Simulation summary

a free-standing HfO2 slab (parent phase: cubic Fm-3m, orientation: (111), cation layers: 5) (at -1.5% biaxial strain, bare, held to its symmetry) was studied in r²SCAN+rVV10 (remark: not checked against measurements; keeps its phase only while its symmetry is held), where its diagonal component of the surface stress tensor along the 7.02 Å cell edge (tension positive) equals 6.31 N/m, its in-plane surface stress normal to the 7.02 Å lattice vector (positive = tensile) equals 6.30 N/m and its unsigned shear surface stress along the cell's 7.02 Å side equals 0.01 N/m.